Within r²SCAN on r²SCAN+rVV10 geometries, a surface Rh atom (bonded to 9 Rh, and to Cl and Mo of the adsorbate; 0.1 Å above the adsorbate-free surface's top heavy atom) beside intact adsorbed MoO2Cl2 on clean Rh(111) surface (adsorbed at a surface density of 1.01 × 10¹⁴ per cm²) (remark: at best metastable, as a reacted form is lower) is found to have a ground-state Bader charge of Rh of -0.05 e and a final-state Bader charge of Rh, including the core-hole charge of -0.15 e.